Calculated properties

| crystal | space group | functional | remark | result |
|---|---|---|---|---|
| σ-Ni2P2O7 | - | r2SCAN+U | - | total magnetic moment per atom 0.0 μB per atom |
| Ho5Cr2O12 | No. 5 | r2SCAN+U | 4f moments left out; the magnetic order is undecided | largest local moment 1.66 μB; saturation magnetisation μ_0M_s 0.15 T; magnetic energy difference ΔE = E_other − EFM (lowest-energy other order) 0.0 meV per magnetic atom |